Computed values

DFT (LDA) gives MnZnO3 (space group R32) (+3% biaxial strain in the (0001) plane) a maximum site-projected spin moment of 2.511 μ_B.
PBE+U predicts that Fe4NiMgO8 (space group R3m) (pressure: 6 GPa) has a maximum site-projected spin moment of 4.184 μ_B.